Calculated properties

r²SCAN gives LuNiSi3 (space group Cmmm, No. 65) a Lu 5d PDOS at EF (states/eV/Lu atom) of 0.41, a Lu 4f PDOS at EF (states/eV/Lu atom) of 0.003, a Ni 3d PDOS at EF (states/eV/Ni atom) of 0.21 and a Si 3p PDOS at EF (states/eV/Si atom) of 0.13.
r²SCAN+rVV10 gives Sc4Bi2SbAs (space group P2/m, No. 10) a Sc 3d PDOS at EF (states/eV/Sc atom) of 0.22, a Bi 6s PDOS at EF (states/eV/Bi atom) of 0.001, a Bi 6p PDOS at EF (states/eV/Bi atom) of 0.11, a Sb 5s PDOS at EF (states/eV/Sb atom) of 0.001, a Sb 5p PDOS at EF (states/eV/Sb atom) of 0.074 and an As 4s PDOS at EF (states/eV/As atom) of 0.001.
r²SCAN gives AgIn2Ga (space group Amm2, No. 38) an Ag 4d PDOS at EF (states/eV/Ag atom) of 0.060, an In 5s PDOS at EF (states/eV/In atom) of 0.13, an In 5p PDOS at EF (states/eV/In atom) of 0.31, a Ga 4s PDOS at EF (states/eV/Ga atom) of 0.086 and a Ga 4p PDOS at EF (states/eV/Ga atom) of 0.36.
r²SCAN predicts that CaMg5Zn2 (space group Immm, No. 71) has a Ca 3d PDOS at EF (states/eV/Ca atom) of 0.58 and a Zn 3d PDOS at EF (states/eV/Zn atom) of 0.003.
r²SCAN gives HfZrP (space group Pnma, No. 62) a Hf 5d PDOS at EF (states/eV/Hf atom) of 0.91, a Zr 4d PDOS at EF (states/eV/Zr atom) of 0.66 and a P 3p PDOS at EF (states/eV/P atom) of 0.068.
r²SCAN predicts that LaNiC2 (space group Amm2, No. 38) has a La 5d PDOS at EF (states/eV/La atom) of 0.92, a La 4f PDOS at EF (states/eV/La atom) of 0.086, a Ni 3d PDOS at EF (states/eV/Ni atom) of 0.39 and a C 2p PDOS at EF (states/eV/C atom) of 0.22.
r²SCAN gives PdCu4Ga (space group P-3m1, No. 164) a Pd 4d PDOS at EF (states/eV/Pd atom) of 0.26, a Cu 3d PDOS at EF (states/eV/Cu atom) of 0.12, a Ga 4s PDOS at EF (states/eV/Ga atom) of 0.084 and a Ga 4p PDOS at EF (states/eV/Ga atom) of 0.50.
r²SCAN+rVV10 gives Rb4PdSbCl12 (space group P4/mmm) a Pd 4d PDOS at EF (states/eV/Pd atom) of 0.37, a Sb 5s PDOS at EF (states/eV/Sb atom) of 0.96, a Sb 5p PDOS at EF (states/eV/Sb atom) of 0.010 and a Cl 3p PDOS at EF (states/eV/Cl atom) of 0.23.
r²SCAN predicts that TiCo2Pd (space group P4/mmm, No. 123) has a Ti 3d PDOS at EF (states/eV/Ti atom) of 0.37, a Co 3d PDOS at EF (states/eV/Co atom) of 0.63 and a Pd 4d PDOS at EF (states/eV/Pd atom) of 0.076.
r²SCAN gives Ti2Cr4Al3C3 (space group C2/c, No. 15) a Ti 3d PDOS at EF (states/eV/Ti atom) of 0.54, a Cr 3d PDOS at EF (states/eV/Cr atom) of 0.73, an Al 3p PDOS at EF (states/eV/Al atom) of 0.10 and a C 2p PDOS at EF (states/eV/C atom) of 0.045.
r²SCAN predicts that V2Cr2Mn (space group Cmcm, No. 63) has a V 3d PDOS at EF (states/eV/V atom) of 0.59, a Cr 3d PDOS at EF (states/eV/Cr atom) of 0.26 and a Mn 3d PDOS at EF (states/eV/Mn atom) of 0.29.
r²SCAN predicts that Ti5Pd6Sn (space group Immm) has a Ti 3d PDOS at EF (states/eV/Ti atom) of 1.11, a Pd 4d PDOS at EF (states/eV/Pd atom) of 0.30, a Sn 5s PDOS at EF (states/eV/Sn atom) of 0.034 and a Sn 5p PDOS at EF (states/eV/Sn atom) of 0.29.
r²SCAN predicts that rocksalt ErP has an Er 5d PDOS at EF (states/eV/Er atom) of 0.076 and a P 3p PDOS at EF (states/eV/P atom) of 0.078.
r²SCAN gives La2Pt3ZnAl4 (space group P-4m2, No. 115) a La 5d PDOS at EF (states/eV/La atom) of 1.09, a La 4f PDOS at EF (states/eV/La atom) of 0.10, a Pt 5d PDOS at EF (states/eV/Pt atom) of 0.30, a Zn 3d PDOS at EF (states/eV/Zn atom) of 0.017 and an Al 3p PDOS at EF (states/eV/Al atom) of 0.73.
r²SCAN predicts that MoAl4 (space group Cm, No. 8) has a Mo 4d PDOS at EF (states/eV/Mo atom) of 1.03 and an Al 3p PDOS at EF (states/eV/Al atom) of 0.15.
r²SCAN gives Mn2FeZnN (space group P4/mmm) a Mn 3d PDOS at EF (states/eV/Mn atom) of 0.25, a Fe 3d PDOS at EF (states/eV/Fe atom) of 0.29, a Zn 3d PDOS at EF (states/eV/Zn atom) of 0.005 and a N 2p PDOS at EF (states/eV/N atom) of 0.053.